[DFT-PBEsol] Cd2SnZn2Te5 (cadmium tin zinc telluride) (space group Cm), Zn_Cd⁰, 30 atoms/cell: theoretical widest gap near the Fermi level = 0.825 eV, theoretical gap between filled and empty levels = 0.825 eV
[AM05] MgPb3Sn2Te6 (magnesium lead tin telluride) (space group P-1), V_Te⁰ (next to 3 Pb and 3 Sn), 36 atoms/cell: theoretical widest gap near the Fermi level = 0.327 eV, theoretical gap between filled and empty levels = 0.327 eV
[HSE06+D3(BJ)] Bi5SbS4Te5 (space group P1), Bi_Te⁰ (next to 2 Bi and 1 Sb), 30 atoms/cell: theoretical widest gap near the Fermi level = 0.381 eV, theoretical gap between filled and empty levels = 0.000 eV
[hybrid DFT (HSE06)] Ba3InS4Cl (space group I4/mcm), neutral S vacancy, 36-atom cell: theoretical widest gap near the Fermi level = 2.870 eV, theoretical gap between filled and empty levels = 2.870 eV
[hybrid DFT (HSE06)] Pb2ZrTiO6 (lead zirconium titanium oxide) (space group Cm), N_O (next to 2 Zr), substituted fraction x = 1/18: theoretical widest gap near the Fermi level = 1.490 eV, theoretical gap between filled and empty levels = 1.435 eV, net spin moment of the cell = 1 μB, largest spin moment on one atom = 0.701 μB
[DFT-PBEsol] Ba2ZrPdO6 (barium zirconium palladium oxide) (space group Fm-3m), Ti_Zr, substituted fraction x = 1/4: theoretical widest gap near the Fermi level = 0.556 eV, theoretical gap between filled and empty levels = 0.556 eV
[hybrid DFT (HSE06)] Ba2LaAg5S6 (barium lanthanum silver sulfide) (space group C2/m): theoretical widest gap near the Fermi level = 2.265 eV, theoretical gap between filled and empty levels = 2.265 eV
[hybrid DFT (HSE06)] LiSc2TaO6 (lithium scandium tantalum oxide) (space group R3), V_O⁰ (4-fold site), 70 atoms/cell: theoretical widest gap near the Fermi level = 3.834 eV, theoretical gap between filled and empty levels = 2.124 eV